Simulation summary

When a neutral V<sub>Ti</sub> center (site 2 of 4) in Ti<sub>2</sub>SiGe (P2<sub>1</sub>/m) (32-atom cell, chemical potentials of the pure elements) is calculated with DFT-r2SCAN (remark: doubtful: it includes the strain energy of another functional's geometry), the formation enthalpy is 3.14 eV.
We ran DFT-r2SCAN on Nb2CP (P63/mmc) and found that its N(E) within ~0.2 eV of E<sub>F</sub> is 0.314 states/eV per atom.
When an ultrathin sheet of SbAsO<sub>4</sub> (P2<sub>1</sub>/m) (2-layer-thick film) is calculated with rev-vdW-DF2, the EA is 3.47 eV.
When the (10-10) surface of H4NF (P63mc) (11.3 Å film) is calculated with PW91, the ionization potential is 6.80 eV.
When antifluorite lithium telluride(111) (thickness t = 3.7 Å) is calculated with HSE06@PBE, the computed VBM–CBM gap is 3.75 eV.
We ran DFT-PBEsol on In<sub>3</sub>GaP<sub>4</sub> (P-43m) (remark: doubtful) and found that its ε<sub>s</sub> is 14.6.
We ran DFT (LDA) on an ultrathin sheet of Sn<sub>2</sub>SiGeSe<sub>8</sub> (remark: doubtful: it includes the strain energy of another functional's geometry) and found that its formation enthalpy is -0.20 eV/atom.
When a neutral V<sub>In</sub> center (site 1 of 5) in In<sub>5</sub>AlN<sub>6</sub> (P3m1) (36-atom cell, chemical potentials of the pure elements) is calculated with SevenNet-0 (machine-learned potential), the formation enthalpy is 6.24 eV.